First-principles data

At the r2SCAN + Boltzmann transport level, β′-AgZn (remark: this method missed its lab check) shows an EMFP at 295 K (ρλ product / phonon-limited resistivity) of 15.2 nm and a λe (current-weighted, T = 295 K) of 15.7 nm.
According to r2SCAN + Boltzmann transport, B19 MoIr in Pmma, No. 51 (remark: this method missed its lab check; the phonons aren't converged) has an a-axis electron mean free path at 295 K, ρλ/ρph of 5.70 nm, an electron mean free path λ along b at 295 K, from the ρλ product and the phonon-limited resistivity of 5.41 nm, a phonon-limited electron mean free path at 295 K along the c axis, calculated as ρλ divided by the phonon-limited resistivity of 7.39 nm, a λe along a (current-weighted, T = 295 K) of 7.18 nm, a b-axis electron mean free path at 295 K (current-weighted average) of 6.62 nm and a c-axis electron mean free path at 295 K (current-weighted average) of 8.03 nm.
At the r2SCAN + Boltzmann transport level, dinickel boride in I4/mcm, No. 140 (remark: this method missed its lab check) shows an a-axis electron mean free path at 295 K, ρλ/ρph of 9.73 nm, a phonon-limited electron mean free path at 295 K along the c axis, calculated as ρλ divided by the phonon-limited resistivity of 9.67 nm, a λe along a (current-weighted, T = 295 K) of 11.1 nm and a c-axis electron mean free path at 295 K (current-weighted average) of 11.2 nm.
According to RPBE + Boltzmann transport, L21 Cu2HfAl (remark: the same calculation in r2SCAN missed its lab check) has an EMFP at 295 K (ρλ product / phonon-limited resistivity) of 8.95 nm and a λe (current-weighted, T = 295 K) of 9.07 nm.
According to RPBE + Boltzmann transport, D023 Al3Zr in I4/mmm (D023 structure) (remark: the same calculation in r2SCAN missed its lab check) has an a-axis electron mean free path at 295 K, ρλ/ρph of 18.2 nm, a phonon-limited electron mean free path at 295 K along the c axis, calculated as ρλ divided by the phonon-limited resistivity of 17.1 nm, a λe along a (current-weighted, T = 295 K) of 19.1 nm and a c-axis electron mean free path at 295 K (current-weighted average) of 18.5 nm.
According to PBEsol + Boltzmann transport, ThCr2Si2-type YIr2Si2 (remark: the same calculation in r2SCAN missed its lab check) has an a-axis electron mean free path at 295 K, ρλ/ρph of 8.14 nm, a phonon-limited electron mean free path at 295 K along the c axis, calculated as ρλ divided by the phonon-limited resistivity of 10.6 nm, a λe along a (current-weighted, T = 295 K) of 9.89 nm and a c-axis electron mean free path at 295 K (current-weighted average) of 11.7 nm.
According to r2SCAN + SOC + Boltzmann transport, NiAs-type CuSn (remark: the same calculation in r2SCAN missed its lab check) has an a-axis electron mean free path at 295 K, ρλ/ρph of 15.9 nm, a phonon-limited electron mean free path at 295 K along the c axis, calculated as ρλ divided by the phonon-limited resistivity of 14.0 nm, a λe along a (current-weighted, T = 295 K) of 16.4 nm and a c-axis electron mean free path at 295 K (current-weighted average) of 15.5 nm.
At the r2SCAN + SOC + Boltzmann transport level, LuPd2Si2 in I4/mmm (remark: the same calculation in r2SCAN missed its lab check) shows an a-axis electron mean free path at 295 K, ρλ/ρph of 6.37 nm, a phonon-limited electron mean free path at 295 K along the c axis, calculated as ρλ divided by the phonon-limited resistivity of 7.85 nm, a λe along a (current-weighted, T = 295 K) of 7.35 nm and a c-axis electron mean free path at 295 K (current-weighted average) of 8.46 nm.
At the r2SCAN + Boltzmann transport level, LuNi4B in P6/mmm, No. 191 (remark: this method missed its lab check) shows an a-axis electron mean free path at 295 K, ρλ/ρph of 8.48 nm, a phonon-limited electron mean free path at 295 K along the c axis, calculated as ρλ divided by the phonon-limited resistivity of 8.87 nm, a λe along a (current-weighted, T = 295 K) of 9.98 nm and a c-axis electron mean free path at 295 K (current-weighted average) of 9.64 nm.
According to r2SCAN + SOC + Boltzmann transport, L12 Cu3Au in Pm-3m (remark: the same calculation in r2SCAN missed its lab check) has an EMFP at 295 K (ρλ product / phonon-limited resistivity) of 27.7 nm and a λe (current-weighted, T = 295 K) of 29.8 nm.
At the PBEsol + Boltzmann transport level, CuS2 in Pnnm (remark: the same calculation in r2SCAN missed its lab check) shows an a-axis electron mean free path at 295 K, ρλ/ρph of 6.14 nm, an electron mean free path λ along b at 295 K, from the ρλ product and the phonon-limited resistivity of 6.31 nm, a phonon-limited electron mean free path at 295 K along the c axis, calculated as ρλ divided by the phonon-limited resistivity of 6.02 nm, a λe along a (current-weighted, T = 295 K) of 6.53 nm, a b-axis electron mean free path at 295 K (current-weighted average) of 6.58 nm and a c-axis electron mean free path at 295 K (current-weighted average) of 6.56 nm.
According to PBEsol + Boltzmann transport, nickel monosilicide in Pmmn, No. 59 (with the a axis shorter than b) (remark: the same calculation in r2SCAN missed its lab check) has an a-axis electron mean free path at 295 K, ρλ/ρph of 12.3 nm, an electron mean free path λ along b at 295 K, from the ρλ product and the phonon-limited resistivity of 14.2 nm, a phonon-limited electron mean free path at 295 K along the c axis, calculated as ρλ divided by the phonon-limited resistivity of 15.7 nm, a λe along a (current-weighted, T = 295 K) of 13.8 nm, a b-axis electron mean free path at 295 K (current-weighted average) of 15.8 nm and a c-axis electron mean free path at 295 K (current-weighted average) of 16.8 nm.
At the PBEsol + Boltzmann transport level, L12 ScIr3 (remark: the same calculation in r2SCAN missed its lab check; the mean free path is too short for Boltzmann transport to be reliable) shows an EMFP at 295 K (ρλ product / phonon-limited resistivity) of 3.27 nm and a λe (current-weighted, T = 295 K) of 4.08 nm.
According to r2SCAN + Boltzmann transport, ScRu3C in Pm-3m, No. 221 (remark: this method missed its lab check) has an EMFP at 295 K (ρλ product / phonon-limited resistivity) of 10.1 nm and a λe (current-weighted, T = 295 K) of 12.3 nm.
According to RPBE + Boltzmann transport, half-Heusler MgPdSb (remark: the same calculation in r2SCAN missed its lab check) has an EMFP at 295 K (ρλ product / phonon-limited resistivity) of 9.69 nm and a λe (current-weighted, T = 295 K) of 10.2 nm.
According to r2SCAN + SOC + Boltzmann transport, NiZnSb in F-43m (remark: the same calculation in r2SCAN missed its lab check) has an EMFP at 295 K (ρλ product / phonon-limited resistivity) of 12.5 nm and a λe (current-weighted, T = 295 K) of 13.2 nm.
According to r2SCAN + Boltzmann transport, Ti2PbC in P63/mmc, No. 194 (remark: this method missed its lab check) has an a-axis electron mean free path at 295 K, ρλ/ρph of 6.54 nm, a phonon-limited electron mean free path at 295 K along the c axis, calculated as ρλ divided by the phonon-limited resistivity of 6.20 nm, a λe along a (current-weighted, T = 295 K) of 7.13 nm and a c-axis electron mean free path at 295 K (current-weighted average) of 6.71 nm.
At the r2SCAN + Boltzmann transport level, vanadium aluminum carbide MAX phase in P63/mmc, No. 194 (remark: this method missed its lab check) shows an a-axis electron mean free path at 295 K, ρλ/ρph of 6.36 nm, a phonon-limited electron mean free path at 295 K along the c axis, calculated as ρλ divided by the phonon-limited resistivity of 5.12 nm, a λe along a (current-weighted, T = 295 K) of 7.53 nm and a c-axis electron mean free path at 295 K (current-weighted average) of 5.85 nm.
According to r2SCAN + Boltzmann transport, LiIrGa2 in Fm-3m (remark: this method missed its lab check) has an EMFP at 295 K (ρλ product / phonon-limited resistivity) of 4.72 nm and a λe (current-weighted, T = 295 K) of 5.37 nm.
According to RPBE + Boltzmann transport, CaNi2Si in P63/mmc, No. 194 (remark: the same calculation in r2SCAN missed its lab check) has an a-axis electron mean free path at 295 K, ρλ/ρph of 8.28 nm, a phonon-limited electron mean free path at 295 K along the c axis, calculated as ρλ divided by the phonon-limited resistivity of 6.96 nm, a λe along a (current-weighted, T = 295 K) of 8.75 nm and a c-axis electron mean free path at 295 K (current-weighted average) of 9.03 nm.
At the r2SCAN + SOC + Boltzmann transport level, Heusler LuCu2In in Fm-3m (remark: the same calculation in r2SCAN missed its lab check) shows an EMFP at 295 K (ρλ product / phonon-limited resistivity) of 9.67 nm and a λe (current-weighted, T = 295 K) of 10.4 nm.
At the PBEsol + Boltzmann transport level, TaPd2 in Immm, No. 71 (remark: the same calculation in r2SCAN missed its lab check) shows an a-axis electron mean free path at 295 K, ρλ/ρph of 6.05 nm, an electron mean free path λ along b at 295 K, from the ρλ product and the phonon-limited resistivity of 7.53 nm, a phonon-limited electron mean free path at 295 K along the c axis, calculated as ρλ divided by the phonon-limited resistivity of 7.14 nm, a λe along a (current-weighted, T = 295 K) of 8.39 nm, a b-axis electron mean free path at 295 K (current-weighted average) of 8.36 nm and a c-axis electron mean free path at 295 K (current-weighted average) of 8.86 nm.
At the RPBE + Boltzmann transport level, L12 ZrIr3 in Pm-3m (remark: the same calculation in r2SCAN missed its lab check) shows an EMFP at 295 K (ρλ product / phonon-limited resistivity) of 7.48 nm and a λe (current-weighted, T = 295 K) of 9.70 nm.
At the RPBE + Boltzmann transport level, Pt2Al3 in P-3m1, No. 164 (remark: the same calculation in r2SCAN missed its lab check) shows an a-axis electron mean free path at 295 K, ρλ/ρph of 25.3 nm, a phonon-limited electron mean free path at 295 K along the c axis, calculated as ρλ divided by the phonon-limited resistivity of 26.9 nm, a λe along a (current-weighted, T = 295 K) of 26.8 nm and a c-axis electron mean free path at 295 K (current-weighted average) of 28.6 nm.
According to RPBE + Boltzmann transport, SrAg5 in P6/mmm (remark: the same calculation in r2SCAN missed its lab check) has an a-axis electron mean free path at 295 K, ρλ/ρph of 13.8 nm, a phonon-limited electron mean free path at 295 K along the c axis, calculated as ρλ divided by the phonon-limited resistivity of 17.6 nm, a λe along a (current-weighted, T = 295 K) of 15.4 nm and a c-axis electron mean free path at 295 K (current-weighted average) of 17.4 nm.
At the PBEsol + Boltzmann transport level, tungsten aluminum boride MAB phase (remark: the same calculation in r2SCAN missed its lab check) shows an a-axis electron mean free path at 295 K, ρλ/ρph of 11.8 nm, an electron mean free path λ along b at 295 K, from the ρλ product and the phonon-limited resistivity of 9.34 nm, a phonon-limited electron mean free path at 295 K along the c axis, calculated as ρλ divided by the phonon-limited resistivity of 11.5 nm, a λe along a (current-weighted, T = 295 K) of 13.6 nm, a b-axis electron mean free path at 295 K (current-weighted average) of 10.4 nm and a c-axis electron mean free path at 295 K (current-weighted average) of 13.4 nm.
At the PBEsol + Boltzmann transport level, 211 MAX phase Ta2AlC (remark: the same calculation in r2SCAN missed its lab check) shows an a-axis electron mean free path at 295 K, ρλ/ρph of 10.3 nm, a phonon-limited electron mean free path at 295 K along the c axis, calculated as ρλ divided by the phonon-limited resistivity of 8.82 nm, a λe along a (current-weighted, T = 295 K) of 11.4 nm and a c-axis electron mean free path at 295 K (current-weighted average) of 9.62 nm.
At the RPBE + Boltzmann transport level, ReBe2 in P63/mmc, No. 194 (remark: the same calculation in r2SCAN missed its lab check) shows an a-axis electron mean free path at 295 K, ρλ/ρph of 5.83 nm, a phonon-limited electron mean free path at 295 K along the c axis, calculated as ρλ divided by the phonon-limited resistivity of 5.77 nm, a λe along a (current-weighted, T = 295 K) of 6.23 nm and a c-axis electron mean free path at 295 K (current-weighted average) of 6.34 nm.
At the RPBE + Boltzmann transport level, D022 VNi3 in I4/mmm, No. 139 (remark: the same calculation in r2SCAN missed its lab check) shows an a-axis electron mean free path at 295 K, ρλ/ρph of 7.79 nm, a phonon-limited electron mean free path at 295 K along the c axis, calculated as ρλ divided by the phonon-limited resistivity of 7.76 nm, a λe along a (current-weighted, T = 295 K) of 8.62 nm and a c-axis electron mean free path at 295 K (current-weighted average) of 8.65 nm.
At the PBEsol + Boltzmann transport level, rock-salt hafnium nitride (remark: the same calculation in r2SCAN missed its lab check) shows an EMFP at 295 K (ρλ product / phonon-limited resistivity) of 6.03 nm and a λe (current-weighted, T = 295 K) of 6.23 nm.
According to PBEsol + Boltzmann transport, C15 Al2Y (remark: the same calculation in r2SCAN missed its lab check) has an EMFP at 295 K (ρλ product / phonon-limited resistivity) of 4.94 nm and a λe (current-weighted, T = 295 K) of 6.28 nm.
According to r2SCAN + Boltzmann transport, delta-Pd2Al3 in P-3m1, No. 164 (remark: this method missed its lab check) has an a-axis electron mean free path at 295 K, ρλ/ρph of 23.2 nm, a phonon-limited electron mean free path at 295 K along the c axis, calculated as ρλ divided by the phonon-limited resistivity of 25.4 nm, a λe along a (current-weighted, T = 295 K) of 25.1 nm and a c-axis electron mean free path at 295 K (current-weighted average) of 27.9 nm.